Calculated properties

| compound | case | method | remark | result |
|---|---|---|---|---|
| nitrogen vacancy with an added fluorine atom near the interface of Si3N4 deposited on the polar faces of GaN | 6.0 Å from the Si3N4/N-face GaN(000-1) interface (interface 2), on the GaN side | HSE06 | one site in one model; this method missed its lab check | A_iso(69Ga) of the atom with the highest spin population, q = +1 1911.4 MHz |
| V_N near the Al2O3/Al0.25Ga0.75N(0001) interface | Al0.25Ga0.75N (000-1) N-face against Al2O3, interface 2, 3.5 Å into Al0.25Ga0.75N, site bonded to 4 Ga | HSE06 | one site in one model; this method missed its lab check | A_iso(69Ga) of the atom with the highest spin population, q = +2 199.4 MHz |
| an O vacancy near the interface of Al2SiO5 on GaN(0001) | 0.8 Å into the amorphous Al2SiO5 from interface 1, the Ga face, (0001), of GaN against Al2SiO5, at a site bonded to 2 Al + 1 Ga | HSE06 | one site in one model; this method missed its lab check | A_iso(69Ga) of the atom with the highest spin population, q = +1 2941.5 MHz |
| near-interface O vacancy in a-SiO2/β-Ga2O3(-201) | 3.8 Å into the β-Ga2O3 layer from interface 2, site with 3 gallium neighbours | HSE06 | one site in one model; this method missed its lab check | A_iso(69Ga) of the atom with the highest spin population, q = +1 1200.3 MHz |
| V_N–2F complex near the HfO2/GaN(0001) interface | 1.5 Å from the HfO2/Ga-face GaN(0001) interface (interface 1), on the GaN side | HSE06 | one site in one model; this method missed its lab check | A_iso(69Ga) of the atom with the highest spin population, q = 0 2141.7 MHz |
| interstitial Ga near the a-HfO2/a-In3GaZn2O8 interface | 0.0 Å into the amorphous In3GaZn2O8 from interface 2, bonded to 4 O at charge +3, bonded to 1 Ga + 3 O at charge +1 | HSE06 | one site in one model; this method missed its lab check | A_iso(69Ga) of the atom with the highest spin population, q = +2 3461.0 MHz |
| Si on Ga's site with added H near the interface of pseudomorphic Al0.25Ga0.75N on GaN(0001) | 4.2 Å into the Al0.25Ga0.75N from interface 1, the Ga face, (0001), of GaN against Al0.25Ga0.75N | HSE06 | one site in one model; the passivant doesn't stay bonded at the defect; this method missed its lab check | A_iso(69Ga) of the atom with the highest spin population, q = +1 1855.3 MHz |